Calculations on substitutional C at the W site 5.1 Å below the Si-terminated (112) surface of tetragonal WSi2 (carbon relaxes away from the ideal site) with r2SCAN+rVV10 on rescaled rev-vdW-DF2 geometries (remark: the same calculation in rev-vdW-DF2 missed its lab check on pure metals; metastable, as a structure with a displaced host atom lies lower) yield a C-on-W formation energy E_form (chemical potentials: gas-phase CH4 − 2 H2 for C, elemental solid for W) of 6.86 eV.

With rev-vdW-DF2, we obtain for one Ta-for-Si substitution 4.6 Å deep in NiSi2(111) with Si termination a Ta height above the topmost atoms of the clean surface of -4.55 angstrom, a Ta displacement from the ideal lattice site of 0.06 angstrom, a r(Ta–nearest Ni) of 2.45 angstrom, a r(Ta–nearest Si) of 2.72 angstrom, an atoms-in-molecules (AIM) charge of tantalum of 1.14 e and a maximum relaxation distance of any host atom of 0.23 angstrom.

Calculations on interstitial Fe (Fe_i) diffusion in monoclinic hafnia (space group P2_1/c, monoclinic) (path: the lowest for long-range travel within one plane, charge 0) with r2SCAN (remark: the supercell may bias an open shell's anisotropy; not checked against measurements) yield a slope of migration energy vs. tensile biaxial strain in the (001) plane of -157 meV/% and a dE_m/dε (uniaxial stress ∥ [100], tensile ε > 0) of -20 meV/%.

Calculations on the reaction Al(N(CH3)3)* → Al* + N(CH3)3* on W(110) with rev-vdW-DF2 (remark: this method puts whole depositions too far uphill) yield a reaction energy with each species adsorbed separately of 0.31 eV.

With HSE06, we obtain for Al on Y's site in cubic Y2O3 (space group Ia-3) (in its lowest form at each charge) (remark: not checked against measurements) a relaxation volume for q = -1, EF at the VBM of -9.6 Å3 and a relaxation volume in charge state -1 with the Fermi level at the conduction band minimum of -14.2 Å3.

With r2SCAN, we obtain for an O atom (neighbours Zn at 1.87 Å (which has 3 O), In at 2.08 Å (4 O), In at 2.17 Å (6 O); 2.66 Å from the defect) at an O vacancy (charge +1; the missing O was bonded to 2 In and 2 Zn; nearest metals In at 1.9 Å, Zn at 2.2 Å, In at 2.3 Å, Zn at 2.6 Å and In at 3.4 Å) in amorphous phase of In-Ga-Zn-O with 4:2:3 cation stoichiometry (remark: not checked against measurements; a learned potential made the glass; this form is never the stable one in HSE06) a Fermi contact coupling A_iso of ¹⁷O of -41.0 MHz, a ¹⁷O hyperfine principal value (smallest in magnitude) of -29.8 MHz, an intermediate-magnitude principal component of the oxygen-17 hyperfine interaction of -29.9 MHz and a principal ¹⁷O hyperfine coupling constant of largest magnitude of -63.5 MHz.

With r2SCAN+rVV10, we obtain for RuO4 adsorbed on a full inhibitor layer of pivalic acid (bound by tBuCOOH + NH2* → C5H9O2* + NH3; 3.4 per nm²), less one molecule per cell, on a-Si3N4 surface bearing 4.3 NH2 groups and 4.3 NH groups per nm² (1.16 nm² supercell) (remark: not checked against measurements; one patch of a glass that a learned potential made; the slab has a lower form) a molecular adsorption energy (negative if bound) of -0.75 eV.

With HISS, we obtain for V_O with added F near the a-SiO2/a-InGaZnO4 interface (model 2) (0.4 Å into the a-SiO2 from interface 1) (remark: one site in one model; a metastable level in HSE06; the same calculation in HSE06 missed its lab check) a (0/-1) charge transition level above the VBM of amorphous InGaZnO4 of 3.37 eV.

Calculations on the aqueous equilibrium [MoO2F2(OH)]⁻ + H2O ⇌ [MoO3F2(H2O)]²⁻ + H⁺ with ωB97M-V/C-PCM//B3LYP-D4 with no outer waters and a literature proton hydration energy (remark: the same calculation in ωB97M-V/SMD missed its lab check) yield a pK_a at 25 °C of 14.5.

With r2SCAN, we obtain for W at the symmetric (10-11)[1-210] tilt GB in Ru (hcp) (dopant on Ru site, 2.53 dopant atoms/nm²) a minimum W-Ru internuclear distance of 2.63 angstrom, a W solute Bader net charge of 0.90 e and a dilation normal to the GB plane relative to the clean GB of 0.03 angstrom.

With PBEsol, we obtain for wurtzite ZnO with Be on 25% of the cation sites ((0001) film at 0% biaxial strain, one quasi-random Zn36Be12O48 cell) (remark: not checked against measurements) an a-axis length of 3.092 angstrom and a cell parameter c of 4.992 angstrom.

Calculations on an isolated pair of neutral Si and Ru atoms (lowest electronic state found, head-on collision, by centre-of-mass energy) with scalar-relativistic LDA (remark: not checked against measurements) yield a distance of closest approach at 1 eV of 1.553 angstrom, a distance of closest approach at 3 eV of 1.506 angstrom, a distance of closest approach at 10 eV of 1.387 angstrom, a distance of closest approach at 30 eV of 1.214 angstrom, a distance of closest approach at 100 eV of 0.987 angstrom and a distance of closest approach at 300 eV of 0.759 angstrom.